First-principles data

Calculations on RuAl3 [C2/c] with N12 yield a density of electronic states g(E) within roughly 0.2 eV on either side of the Fermi level of 0.717 states/eV per atom.

Calculations on tetragonal Ni-Li compound Ni5Li [P4/mmm] with PET-OMat-S (machine-learned potential) yield a heat of formation of 0.02 eV atom⁻¹.

With r²SCAN, we obtain for WCu5Al4 [P4/mmm] an atomic volume of 12.9 Å^3/atom.

Calculations on cubic mercury beryllium selenide HgBe3Se4 [P-43m] with r²SCAN yield a calculated lowest direct band-gap energy E_dir of 2.097 eV.

Calculations on monoclinic In6BiSbTe4 [C2/m] with r²SCAN yield a heat of formation of -0.28 eV atom⁻¹.

Calculations on hexagonal La2Se2HF [P-6m2] with GGA-PBEsol yield a bulk modulus K of 83 GPa.

Calculations on trigonal Cu-In-Sn-Bi compound CuIn2SnBi [P3m1] with optB88-vdW yield a calculated E_gap of 0.00 eV.

Calculations on trigonal Hf2Ta2CN3 [P3m1] (with the lattice vectors of Hf2Zr2CN3) with r2SCAN+SOC yield a density of electronic states g(E) within roughly 0.2 eV on either side of the Fermi level of 0.352 states/eV per atom.

With r2SCAN0+SOC, we obtain for monoclinic InGaAl4N3P3 [Cm] a calculated lowest direct band-gap energy E_dir of 2.154 eV.

Calculations on orthorhombic hafnium molybdenum boride HfMoB2 [Amm2] (with the lattice vectors of TaMoB2) with PBEsol+DMFT yield a maximum dynamically screened moment of a d shell in the paramagnetic state of 0.014 Bohr magnetons, a maximum equal-time d-shell moment of 1.700 Bohr magnetons and a QP mass enhancement of 1.053.

Calculations on CsRbLi2Te2 [P4mm] with HSE yield a softest optical mode frequency at q = 0 (negative if unstable) of 52.32 1/cm.

With GGA-PBEsol, we obtain for rhombohedral CdAl4As4Te [R3m] a bulk modulus K of 64 GPa.

Calculations on rhombohedral CdSiO3 [R-3] with r²SCAN yield a softest optical mode frequency at q = 0 (negative if unstable) of 124.0 1/cm, a κl,avg (300 K) of 9.998 W/mK, an in-plane (⊥ c) lattice thermal conductivity at room temperature of 10.72 W/mK, a κL along the c axis at room temperature of 8.551 W/mK and a directionally averaged lattice thermal conductivity at room temperature without isotope scattering of 10.16 W/mK.

With GGA-PBEsol, we obtain for BaLa2ZnSe5 [I4/mcm] a heat of formation of -1.75 eV atom⁻¹.

With PET-OMAD-S (machine-learned potential), we obtain for orthorhombic MgZn3Se3Te [Pmm2] an atomic volume of 24.7 Å^3/atom.

Calculations on hexagonal hafnium zirconium titanium nitride HfZr2TiN4 [P-6m2] with PBEsol+DMFT yield a maximum dynamically screened moment of a d shell in the paramagnetic state of 0.075 Bohr magnetons, a maximum equal-time d-shell moment of 1.389 Bohr magnetons and a QP mass enhancement of 1.048.